crystal	system	method	remark	Zr 3d5/2 XPS peak position on a binding-energy scale zeroed at the adsorbate-free surface's vacuum level and calibrated with one measured line [eV]
hydroxylated monoclinic ZrO2(-111), with 4.5 bridging OH per nm²	surface Zr atom (bonded to 6 O, and to N of the adsorbate; 1.5 Å below the adsorbate-free surface's top heavy atom; one of 2 alike) beside the adsorbed product of the step O-H* + Hf(NEtMe)4 → O-Hf(NEtMe)3* + HNEtMe, coverage 0.75 per nm²	PBEsol ΔSCF on r2SCAN+rVV10 geometries	its lab check passed, but had no case like this; its calibration, in a metal, may not carry over; the product may have lower forms; less sure for a transition metal in a compound	185.74